Within DFT (LDA), CaSr$_3$Pd [Fmm2] is found to have an electronic density of states near the Fermi level (within about 0.4 eV) of 0.602 states/eV per atom.
Within DFT-PBEsol, TaCo$_2$Cu [P4/mmm] is found to have an electronic density of states near the Fermi level (within about 0.4 eV) of 0.293 states/eV per atom.